DFT results

Q: What does HSE06 give for the (110) surface of La3Cu2Zn (P4/mmm) (7.7 Å film)?
A: The theoretical band gap is 0.00 eV.

Task: estimate the HISS result for the ordered K₀.₄Li₀.₆Br (010) surface (C2/m) (8.4 Å slab).
Answer: electron affinity 1.64 eV